When CdMnS$_{2}$ in P-3m1 is calculated with PBEsol (remark: not the ground state; without LO-TO splitting), the maximum zone-center phonon frequency (no LO-TO splitting) is 260 cm⁻¹.